1. In2ScYN4 (No. 25): rev-vdW-DF2 (remark: doubtful: it includes the strain energy of another functional's geometry) formation energy from the elements -0.91 eV per atom
2. AlIn3As3N (No. 160): rVV10 (remark: doubtful: it includes the strain energy of another functional's geometry) formation energy from the elements -0.14 eV per atom
3. Zn2Co3V (No. 123): DFT (LDA) (remark: doubtful: it includes the strain energy of another functional's geometry) formation energy from the elements -0.20 eV per atom
4. Cu3HgAl8 (Pm-3m): PET-OMat-S (machine-learned potential) formation energy from the elements -0.10 eV per atom